Computed values

formula & symmetry & theory & L* value & a* coordinate in CIELAB color space & b* coordinate in CIELAB colour space & CIELAB chroma C* \\
\hline
Ta$_{6}$Mo$_{5}$Pt & #71 & r2SCAN & 82 & 0.00 & 5 & 5 \\
La$_{3}$Cu$_{3}$In & #63 & r2SCAN & 83 & -2 & 10 & 10 \\
HfZrIr$_{2}$ & #63 & r2SCAN & 76 & 0.00 & 4 & 4 \\
Mg$_{2}$SbN & #166 & r2SCAN & 77 & -5 & 6 & 8 \\
Nb$_{3}$CoB$_{7}$ & #63 & r2SCAN & 82 & -1 & 8 & 8 \\
La$_{3}$AsNS & #11 & r2SCAN+rVV10 & 58 & -2 & -4 & 4 \\
Ca$_{5}$Zn$_{6}$ & #65 & r2SCAN & 88 & 1 & 3 & 3 \\
BaZrAs$_{2}$ & #166 & r2SCAN+rVV10 & 66 & 6 & 9 & 11 \\
PtAg$_{2}$Au$_{6}$ & #12 & r2SCAN & 83 & 2 & 9 & 10 \\
CoPd$_{2}$Pt & #123 & r2SCAN & 87 & 1 & 4 & 4 \\
NiRhGe & #62 & r2SCAN & 75 & 4 & 0.00 & 4 \\
SrGa3Al & I4mm & r2SCAN & 81 & 1 & -2 & 2 \\